Computed values

compound, symmetry, method, magnetic moment [μB per atom]
MgCu3O4, P-43m, DFT-LDA, 0.00